| Crystal | Symmetry | Theory | Result | experiment |
|---|---|---|---|---|
| Fr2ZrS3 | Cmcm | r2SCAN+rVV10 | formation energy -1.74 eV per atom | - |
| Ba2Pd6SbTe | C2/m | DFT-r2SCAN | quadrupole coupling size (Sb) 75.5 MHz; highest NQR line (Sb) 22.0 MHz; field gradient Vzz (Te) 17.1 ×10²¹ V/m²; field gradient's asymmetry (Te) 0.65 | - |
| MnSe (manganese selenide) | Amm2 | DFT-r2SCAN | Curie Weiss temperature -1330 K | MnSe (α, Fm-3m): Curie-Weiss temperature = -361 K (magnetic susceptibility) |
| TlGa3I4 | Cmmm | r2SCAN+rVV10 | distance to the next valence band 0.12 eV | - |
| K3CmAs2S8 | C2/c | r2SCAN+rVV10 | nearest neighbours (As–S) 2.13 Å; nearest neighbours (Cm–S) 2.82 Å; nearest neighbours (K–S) 3.12 Å | - |
| PtGaSi | P4/nmm | DFT-r2SCAN | mean Bader charge (Pt) -1.86 e; mean Bader charge (Ga) 0.60 e; mean Bader charge (Si) 1.25 e | - |
| Mg3InGa12 | P4/mmm | DFT-r2SCAN | electrons per atom (filled shells, In 5s) 1.1; band centre from the Fermi level (filled shells, In 5s) -4.76 eV; electrons per atom (filled shells, In 5p) 1.7; band centre from the Fermi level (filled shells, In 5p) -4.76 eV; electrons per atom (filled shells, Ga 4s) 1.3; band centre from the Fermi level (filled shells, Ga 4s) -5.53 eV | - |
| Na3I2Br | Immm | r2SCAN+rVV10 | electron density of states mass 0.30 m_e; effective density of conduction states at 300 K 4.1e+18 per cm³; distance to the next conduction band 1.76 eV; hole mass 1.3 m_e; hole density of states mass 3.1 m_e; effective density of valence states at 300 K 1.4e+20 per cm³ | - |
| CaMg8Pd4 | I4/mmm | DFT-r2SCAN | interband ε2 (3 eV) 5.2; interband ε2 (5 eV) 3.5 | - |
| NiPdCuSb | F-43m | DFT-r2SCAN | plasma frequency 6.56 eV; rms Fermi velocity 7.28 ×10⁵ m/s; resistivity times mean free path 8.36 ×10⁻¹⁶ Ω m² | - |
| C6H6N2O5 | P-1 | r2SCAN with spin–orbit coupling | valence spin splitting 0.00 meV; valence spin splitting coefficient α 0.00 eV Å; conduction spin splitting 0.00 meV; conduction spin splitting coefficient α 0.00 eV Å | - |
| RbGeBr3 (rubidium germanium bromide) | R3m | r2SCAN+rVV10 shifted to the HSE06 gap | calculated onset above band gap 0.11 eV; onset of direct absorption at 10 per μm 2.28 eV; direct absorption at 589 nm 7.8 per μm; efficiency of an ideal solar cell 0.5 μm thick by direct absorption 30.2 % | - |